At the DFT-r2SCAN level, single hydrogen atom at an oxygen vacancy site in a-InGaZnO4 (q = +1, d(H–Ga) = 1.62 Å, d(H–In) = 2.21 Å, d_min(H···O) = 2.58 Å) (remark: a learned potential made the glass; this method's wavenumbers just missed their lab check) shows a highest harmonic wavenumber of H of 1650 cm-1 and a Bader charge of H of -0.42 e.